RPBE+D3 predicts that Mg3ZnCd2Te6 [P31m] (remark: doubtful: it includes the strain energy of another functional's geometry) has an energy of mixing from MgZnTe2 and MgCdTe2 in the P3m1 structure of -3.717 meV/atom.
RPBE+D3 gives Mg₃Zn₂CdTe₆ [P31m] (remark: doubtful: it includes the strain energy of another functional's geometry) an energy of mixing from MgZnTe2 and MgCdTe2 in the P3m1 structure of -4.007 meV/atom.